r2SCAN gives rhombohedral Zr₂CoZn₁₆ (R3m) a Zn–Zn nearest-neighbor distance of 2.47 Å, a d_NN(Co–Zn) of 2.55 Å, a d_NN(Zr–Co) of 2.90 Å and a d_NN(Zr–Zn) of 2.99 Å.